- amorphous Ga-Zn-O with Ga:Zn = 1:2, metal with a share of the trapped electrons at an O vacancy (charge 0): LAK on r2SCAN geometries (remark: such values missed their lab check; a learned potential made the glass; some sites include a lasting rearrangement of the glass) ⁶⁷Zn nuclear quadrupole coupling constant C_Q (mean absolute value, 24 sites with Zn in that position) 25.2 MHz, smallest absolute ⁶⁷Zn quadrupole coupling constant C_Q among 24 sites occupied by Zn 9.0 MHz, ⁶⁷Zn NMR quadrupolar coupling magnitude abs(C_Q), highest of 24 Zn sites 49.3 MHz, 1σ width of the distribution of zinc-67 quadrupolar coupling (C_Q) magnitudes over 24 Zn sites 11.7 MHz, size of the quadrupole coupling C_Q of ⁶⁷Zn, mean over the 4 sites where it's bonded to 2 O 44.8 MHz, size of the quadrupole coupling C_Q of ⁶⁷Zn, mean over the 19 sites where it's bonded to 3 O 20.9 MHz
- amorphous mixed oxide of indium, gallium and zinc in the atomic proportions 3:1:1, nearest metal to an H on metal at an O vacancy holding two H (charge 0): LAK on r2SCAN geometries (remark: such values missed their lab check; a learned potential made the glass; some sites aren't minima in HSE06; some sites include a lasting rearrangement of the glass) ⁶⁷Zn nuclear quadrupole coupling constant C_Q (mean absolute value, 7 sites with Zn in that position) 16.2 MHz, smallest absolute ⁶⁷Zn quadrupole coupling constant C_Q among 7 sites occupied by Zn 9.7 MHz, ⁶⁷Zn NMR quadrupolar coupling magnitude abs(C_Q), highest of 7 Zn sites 21.6 MHz, 1σ width of the distribution of zinc-67 quadrupolar coupling (C_Q) magnitudes over 7 Zn sites 4.8 MHz
- amorphous Ga-Zn oxide (Ga:Zn = 2:1), nearest metal to an H on metal at interstitial H (charge -1): HSE06 on r2SCAN geometries (remark: such values missed their lab check; a learned potential made the glass; some sites include a lasting rearrangement of the glass; most sites probably have a lower form) ⁶⁷Zn nuclear quadrupole coupling constant C_Q (mean absolute value, 8 sites with Zn in that position) 22.7 MHz, smallest absolute ⁶⁷Zn quadrupole coupling constant C_Q among 8 sites occupied by Zn 12.3 MHz, ⁶⁷Zn NMR quadrupolar coupling magnitude abs(C_Q), highest of 8 Zn sites 57.8 MHz, 1σ width of the distribution of zinc-67 quadrupolar coupling (C_Q) magnitudes over 8 Zn sites 15.0 MHz, average absolute value of e²qQ/h (C_Q) for ⁷¹Ga at 24 such sites occupied by gallium 21.6 MHz, minimum absolute ⁷¹Ga quadrupolar coupling constant C_Q among 24 sites where that atom is Ga 10.1 MHz
- amorphous In-Zn-O with In:Zn = 1:2, nearest metal to an H on metal at an O vacancy holding two H (charge 0): HSE06 on r2SCAN geometries (remark: such values missed their lab check; a learned potential made the glass; some sites include a lasting rearrangement of the glass) ⁶⁷Zn nuclear quadrupole coupling constant C_Q (mean absolute value, 13 sites with Zn in that position) 18.5 MHz, smallest absolute ⁶⁷Zn quadrupole coupling constant C_Q among 13 sites occupied by Zn 8.3 MHz, ⁶⁷Zn NMR quadrupolar coupling magnitude abs(C_Q), highest of 13 Zn sites 29.5 MHz, 1σ width of the distribution of zinc-67 quadrupolar coupling (C_Q) magnitudes over 13 Zn sites 5.6 MHz, average of abs(C_Q) for zinc-67 over the 9 sites where it is bound to 3 O and 1 H 19.1 MHz, average of abs(C_Q) for zinc-67 over the 3 sites where it is bound to 4 O and 1 H 17.3 MHz
- amorphous In-Ga-Zn oxide (In:Ga:Zn = 1:3:6), metal atom (of those within 4 Å) whose 1s level changes most at an O vacancy (charge +2): LAK on r2SCAN geometries (remark: such values missed their lab check; a learned potential made the glass; some sites aren't minima in HSE06; some sites include a lasting rearrangement of the glass) ⁶⁷Zn nuclear quadrupole coupling constant C_Q (mean absolute value, 24 sites with Zn in that position) 45.1 MHz, smallest absolute ⁶⁷Zn quadrupole coupling constant C_Q among 24 sites occupied by Zn 12.8 MHz, ⁶⁷Zn NMR quadrupolar coupling magnitude abs(C_Q), highest of 24 Zn sites 59.6 MHz, 1σ width of the distribution of zinc-67 quadrupolar coupling (C_Q) magnitudes over 24 Zn sites 14.7 MHz, size of the quadrupole coupling C_Q of ⁶⁷Zn, mean over the 17 sites where it's bonded to 3 O 53.3 MHz, size of the quadrupole coupling C_Q of ⁶⁷Zn, mean over the 7 sites where it's bonded to 4 O 25.0 MHz
- amorphous mixed oxide of indium, gallium and zinc in the atomic proportions 1:2:1, metal atom (of those within 4 Å) whose 1s level changes most at interstitial H (charge +1): LAK on r2SCAN geometries (remark: such values missed their lab check; a learned potential made the glass; some sites include a lasting rearrangement of the glass) ⁶⁷Zn nuclear quadrupole coupling constant C_Q (mean absolute value, 13 sites with Zn in that position) 27.1 MHz, smallest absolute ⁶⁷Zn quadrupole coupling constant C_Q among 13 sites occupied by Zn 18.5 MHz, ⁶⁷Zn NMR quadrupolar coupling magnitude abs(C_Q), highest of 13 Zn sites 54.9 MHz, 1σ width of the distribution of zinc-67 quadrupolar coupling (C_Q) magnitudes over 13 Zn sites 10.1 MHz, average absolute value of e²qQ/h (C_Q) for ⁷¹Ga at 9 such sites occupied by gallium 18.3 MHz, minimum absolute ⁷¹Ga quadrupolar coupling constant C_Q among 9 sites where that atom is Ga 11.9 MHz